Computed values

r²SCAN predicts that Yb2AgAuIn4 in Amm2 (uniaxial ε_[010] = +3%, ε⊥ = 0) has an energy relative to the unstrained cell of 6.885 meV/atom and a uniaxial stress, positive in tension of 3.132 GPa.

PET-OMAD-S (machine-learned potential) gives Hf4TeSe3 in C2 (+1.6% biaxial strain in the (010) plane, other dimensions held) an energy relative to the unstrained cell of 9.650 meV/atom and a mean in-plane stress, positive in tension of 4.663 GPa.

MACE-MPA-0 (machine-learned potential) predicts that 2H delafossite cuprous chromite (biaxial ε∥ = -0.75%, (0001) plane) has an energy relative to the unstrained cell of 0.978 meV/atom and a mean in-plane stress, positive in tension of -1.845 GPa.

r2SCAN+D3(BJ) gives Sn2S3Se in P3m1 (+3% (0001) biaxial strain, out-of-plane dimension fixed) an energy relative to the unstrained cell of 19.69 meV/atom and a mean in-plane stress, positive in tension of 4.224 GPa.

SG4 predicts that Zn4Hg3Se3Te4 in R3m (+2% (0001) biaxial strain, out-of-plane dimension fixed) has an energy relative to the unstrained cell of 6.794 meV/atom and a mean in-plane stress, positive in tension of 1.944 GPa.

PET-OMAD-S (machine-learned potential) predicts that Mg3TiRh4 in P4/mmm (uniaxial ε_[001] = +3.6%, ε⊥ = 0) has an energy relative to the unstrained cell of 10.89 meV/atom and a uniaxial stress, positive in tension of 6.412 GPa.

SevenNet-l3i5 (machine-learned potential) gives Ag6GeSO8 in I4_1/amd (+1% (001) biaxial strain, out-of-plane dimension fixed) an energy relative to the unstrained cell of 1.129 meV/atom and a mean in-plane stress, positive in tension of 1.200 GPa.

r²SCAN gives Mo3RuCN in Imm2 (-1% uniaxial strain along [100]) an energy relative to the unstrained cell of 1.904 meV/atom and a uniaxial stress, positive in tension of -4.945 GPa.

PET-OMAD-S (machine-learned potential) gives Mo2Ru3 in P3m1 (+1.5% uniaxial strain along [0001], other dimensions held) an energy relative to the unstrained cell of 4.726 meV/atom and a uniaxial stress, positive in tension of 7.043 GPa.

PET-MAD-S 1.6 (machine-learned potential) predicts that WMoGeSi3 in P4mm (biaxial ε∥ = +0.75%, (001) plane) has an energy relative to the unstrained cell of 2.005 meV/atom and a mean in-plane stress, positive in tension of 3.092 GPa.

rev-vdW-DF2 predicts that TeSe in P1 (+0.5% strain applied along the [100] axis) (remark: doubtful: it relaxed to a cell whose proportions differ from the given one's by over 8%) has an energy relative to the unstrained cell of 0.043 meV/atom and a uniaxial stress, positive in tension of 0.129 GPa.

PET-OMat-S (machine-learned potential) predicts that tin ditelluride in Pa-3 (biaxial ε∥ = -1.5%, (111) plane) has an energy relative to the unstrained cell of 1.186 meV/atom and a mean in-plane stress, positive in tension of -0.354 GPa.